Computed values

tellurobismuthite (Bi2Te3), +2.4% [0001] uniaxial strain, lateral dimensions fixed / HSE06+D3 / mean distance to the nearest neighbour: 3.089 Å / shortest distance from Te to its first shell of neighbours: 3.048 Å / longest distance from Te to its first shell of neighbours: 3.252 Å
LaO3Sc [Imma, #74], cell parameters taken from LaYO3 / r2SCAN / mean distance to the nearest neighbour: 2.255 Å / mean distance from the Sc site to its 6 nearest neighbours: 2.219 Å
Li2MgSnS4 [I-4], on the lattice of Li2MgGeS4 / HSE06 / mean distance to the nearest neighbour: 2.371 Å / mean distance from the Sn site to its 4 nearest neighbours: 2.379 Å
Fe7Ni3PdRh3 [P4mm, #99], cell parameters taken from Fe7Co3PdNi3 / PBEsol / mean distance to the nearest neighbour: 2.462 Å / mean distance from the Rh site to its 12 nearest neighbours: 2.544 Å
Nb6C5N [P-31m], -1.5% biaxial strain in the (0001) plane, other dimensions held / r2SCAN / mean distance to the nearest neighbour: 2.206 Å / shortest distance from C to its first shell of neighbours: 2.200 Å / longest distance from C to its first shell of neighbours: 2.222 Å
OZr3 [P6322, #182], ε_biax = +1% in the (0001) plane, all other strains zero / r2SCAN / mean distance to the nearest neighbour: 2.287 Å / shortest distance from O to its first shell of neighbours: 2.287 Å / longest distance from O to its first shell of neighbours: 2.287 Å
As2BGa [R3m, #160], cell parameters taken from InBAs2 / r2SCAN / mean distance to the nearest neighbour: 2.283 Å / mean distance from the Ga site to its 4 nearest neighbours: 2.480 Å
AlRh [C2/m, #12], cell parameters taken from AlCu / r2SCAN / mean distance to the nearest neighbour: 2.434 Å / mean distance from the Rh site to its first shell of neighbours: 2.580 Å
CSi [P3m1, #156], ε_biax = +2% in the (11-20) plane, all other strains zero / PBEsol / mean distance to the nearest neighbour: 1.903 Å / shortest distance from Si to its first shell of neighbours: 1.902 Å / longest distance from Si to its first shell of neighbours: 1.928 Å
PbSn2Se3 [Immm], +2.25% biaxial strain in the (001) plane, other dimensions held / r2SCAN / mean distance to the nearest neighbour: 3.049 Å / shortest distance from Se to its first shell of neighbours: 3.032 Å / longest distance from Se to its first shell of neighbours: 3.112 Å
Ba2CaRuSe6 [I4/m, #87], ε_biax = +2.4% in the (001) plane, all other strains zero / r2SCAN / mean distance to the nearest neighbour: 2.763 Å / shortest distance from Ca to its first shell of neighbours: 2.913 Å / longest distance from Ca to its first shell of neighbours: 2.913 Å
C5Nb4Si [R3m, #160], cell parameters taken from Ge4SiC5 / r²SCAN+rVV10 / mean distance to the nearest neighbour: 1.944 Å / mean distance from the Nb site to its first shell of neighbours: 2.171 Å